DFT results

With DFT (r2SCAN), we obtain for TiV3O8 [P2/m] (at 10 GPa) a volume per atom of 9.6 A^3/atom.
Calculations on ScGaAl2O6 (scandium gallium aluminum oxide) [R3] with DFT (r2SCAN) (remark: doubtful) yield a directionally averaged hole effective mass (harmonic mean) of 1.141 m_e.
Calculations on ordered Mg0.25Zn0.75O [P-43m] (+3% uniaxial strain along [001], other dimensions held) with PET-MAD-S 1.6+D3(BJ) (machine-learned potential) yield a strain energy per atom of 5.446 meV per atom and a uniaxial stress (+ tensile, − compressive) of 4.936 GPa.
Calculations on strontium aluminum tantalate (Sr2AlTaO6) [P4/mmm] (+3.6% shear strain between [001] and [100]) with DFT-PBE (remark: doubtful) yield a directionally averaged hole effective mass (harmonic mean) of 1.268 m_e.
Calculations on DyBi2O4Cl [P4/mmm] with DFT-PBE yield a magnetic moment of 0.63 μB/atom.
With DFT-PBE, we obtain for FeCo2CSn [P4/mmm] (-0.75% biaxial strain in the (001) plane) a spin polarization near the Fermi level of 2.11 %, a maximum local spin moment of 1.448 Bohr magnetons, a strain energy per atom of 1.704 meV per atom and a half-trace of the in-plane stress tensor (compression negative) of -3.254 GPa.
With DFT-PBEsol, we obtain for Cs2PdF6 (cesium palladium fluoride) [Fm-3m] (-1% uniaxial strain along [111]) (remark: doubtful) a directionally averaged hole effective mass (harmonic mean) of 5.732 m_e.
Calculations on ordered CdSe0.2Te0.8 [I4/mmm] (+2% uniaxial strain along [110], other dimensions held) with SevenNet-l3i5 (machine-learned potential) yield a strain energy per atom of 2.516 meV per atom and a uniaxial stress (+ tensile, − compressive) of 1.388 GPa.
With DFT-PBE, we obtain for ordered ZnS0.5Se0.5 [P3m1] (-1% biaxial strain in the (0001) plane) (remark: without LO-TO splitting) a maximum zone-center phonon frequency (no LO-TO splitting) of 290 1/cm.
With PET-OMat-S+D3(BJ) (machine-learned potential), we obtain for AlB5As6 [Amm2] a volume per atom of 19.7 A^3/atom.
Calculations on GdLaSiP9 [P21/m] with PBE+U yield a formation energy from the elements of -0.46 eV atom⁻¹.
With DFT-PBE, we obtain for Li3PS4 [I-42m] (at 2.5 GPa) a volume per atom of 18.7 A^3/atom.
Calculations on a freestanding sheet of vanadium diselenide (VSe2) with PBE+rVV10L (remark: doubtful) yield a magnetic moment of 0.24 μB/atom.
Calculations on wurtzite indium arsenide [P6_3mc] with DFT-PBEsol yield a mean nearest-neighbour (NN) spacing of 2.635 angstrom, an a-axis length of 4.297 angstrom, a c-axis lattice parameter of 7.062 angstrom and a mean In-site bond distance (CN = 4) of 2.637 angstrom. When it is measured, a = 4.274 Å (wurtzite).
With DFT (LDA), we obtain for cubic perovskite lanthanum titanium trioxide a DOS within ~0.2 eV of EF of 0.419 states/eV per atom.
With HSE06@PBE, we obtain for a sheet of Hf2Sn2TeS3Se4 an IP of 6.28 eV.